DFT results

| formula | space group | system | functional | result |
|---|---|---|---|---|
| AgGa5O8 | F-43m | - | r2SCAN meta-GGA | E$_{form}$ -1.74 eV atom⁻¹ |
| Rb$_{2}$AsS$_{3}$ | No. 12 | - | r2SCAN meta-GGA | average volume per atom 34.6 Å³ per atom |
| FeMo$_{4}$Ta$_{5}$ | No. 123 | Ag in dilute solid solution | r2SCAN meta-GGA | Ag solution enthalpy 1.26 eV; Ag solution enthalpy at saturation 1.26 eV; Ag impurity relaxation volume Ω$_{rel}$ 1.9 Å^3 |
| SnLa$_{3}$Si | No. 65 | - | r2SCAN+rVV10 | maximum local moment m$_{max}$ 0.12 Bohr magnetons; magnetization 0.00 T; spin polarization ratio at the Fermi energy (absolute value) 0.00 %; energy gain of the FM state over the most stable alternative spin configuration -40 meV per magnetic atom |